Task: estimate the ωB97M-V/SMD//B3LYP-D4 result for H3PO4-induced splitting of SiF3-N(CH3)SiH3 (SiCN model cluster) at its Si–N bond under aqueous conditions (with 3 extra explicit water molecules and 1 M etchant, via an associative route) (remark: this method missed its lab check).
Answer: electronic energy of the reactant complex relative to the separated reactants -27.8 kJ/mol, electronic energy of the first transition state relative to the separated reactants (Si-O forms) -29.8 kJ/mol, electronic energy of the first intermediate relative to the separated reactants (adduct) -48.0 kJ/mol, electronic energy of the second transition state relative to the separated reactants (H transfer) -37.8 kJ/mol, electronic energy of the second intermediate relative to the separated reactants (adduct) -87.8 kJ/mol and electronic energy of the third transition state relative to the separated reactants (Si-O forms) -66.0 kJ/mol